SnSb2Te4 in R-3m, no. 166, neutral Te on the Sn site, 28-atom cell / r2SCAN+rVV10 / mean outward shift of the defect site's first shell of neighbours: 0.056 Å / largest shift of a host atom: 0.158 Å
W4MoS10 in Cm / rVV10 / lattice constant a: 12.56 Å / lattice constant b: 3.217 Å / lattice constant c: 14.41 Å
La2NiPd3Zn3Ge3 in P3m1, no. 156 / PET-OMat-S (machine-learned potential) / shear modulus (Hill average): 36.37 GPa / Young's modulus (Hill average): 96.31 GPa / highest zone-centre vibration of the computed cell: 253.0 cm⁻¹ / energy of mixing from La2Pd4Zn3Ge3 and La2Ni4Zn3Ge3 in the P6/mmm structure: 8.582 meV/atom
r-BN in R3m, no. 160, atomically thin sheet, 2 layers / rev-vdW-DF2 (remark: doubtful) / electron affinity: 1.52 eV [experiment: BN (cubic, F-43m): electron affinity -0.3 eV]